First-principles data

## As2Cr (space group No. 12)
r²SCAN results
shortest distance from Cr to its first shell of neighbours: 2.446 Å
longest distance from Cr to its first shell of neighbours: 2.863 Å